1T-TaS2, point defect Zr_{Ta}, x_Zr = 25% | r2SCAN+D3(BJ) | DOS within ~0.4 eV of E_F 0.428 states/eV per atom
Hf3Ta2S5Se5 in P3m1, neutral point defect v_{Hf} (next to 3 S and 3 Se), simulation box of 45 atoms | r2SCAN meta-GGA | DOS within ~0.4 eV of E_F 0.346 states/eV per atom
IrNiCuAl in F-43m, (110)-oriented surface, 8.2 Å thin film | rVV10 | DOS within ~0.2 eV of E_F 0.715 states/eV per atom
Mg3MnO4 in Cmmm, point defect Ni_{Mn}, on 1 of 8 sublattice sites | DFT-LDA | total spin magnetic moment of the cell 3 μB | largest local magnetic moment (spin contribution) 4.707 μB
Pb4SnSSe4 in I4/m, (100) surface, 4.8 Å film | HSE06 hybrid DFT | electron affinity 3.9 eV
Ti8Ta6Al in R-3, (10-11) surface, 11.8 Å film | EAM (force field) | surface formation energy 1.9 J/m²
Pt3Cu in P4/mmm, (110) surface, 3.9 Å film | r2SCAN+SOC (remark: doubtful: it includes the strain energy of another functional's geometry) | surface formation energy 2.1 J/m²
InAu3Sn in Pmmn, (001) surface, 9.8 Å film | r2SCAN meta-GGA | surface formation energy 0.7 J/m²
In5SnSb3Te in P1, neutral In vacancy (site 3 of 5), 30-atom cell, from the pure elements | optPBE-vdW (remark: doubtful: it includes the strain energy of another functional's geometry) | energy of formation 1.0 eV
Mo4W2Si3 in C2 | mBEEF (remark: doubtful: it includes the strain energy of another functional's geometry) | mixing energy relative to W2Si and Mo2Si in the P-31m structure -8.272 meV/atom
Rh3NiGa2 in P-3m1 | r2SCAN+rVV10 | DOS within ~0.2 eV of E_F 0.488 states/eV per atom | spin polarisation of the electronic states near the Fermi level -60.74 % | largest local magnetic moment (spin contribution) 1.046 μB
Sr3PtSn3 in P-1, point defect Ca_{Sr} (15-fold site), on 1 of 12 sublattice sites | r2SCAN meta-GGA | DOS within ~0.4 eV of E_F 0.389 states/eV per atom
ordered Zn0.5Cd0.5S0.25Se0.25Te0.5 in P-4 | MACE-MPA-0+D3(BJ) (machine-learned potential) | mean atomic volume 27 A^3/atom
Rh3Ni in Fmmm | HSEsol | DOS within ~0.4 eV of E_F 0.582 states/eV per atom | spin polarisation of the electronic states near the Fermi level -11.33 % | largest local magnetic moment (spin contribution) 1.316 μB
Sc5Co2In4 in Pbam, (100)-oriented surface, 11.2 Å thin film | r2SCAN meta-GGA | surface formation energy 1.3 J/m²
CeAl2Ge2 in P-3m1, neutral point defect v_{Al}, simulation box of 30 atoms | DFT (PBEsol) | average outward relaxation of the first-neighbor shell around the defect -0.016 Å | maximum displacement of a host atom from its unrelaxed position 0.172 Å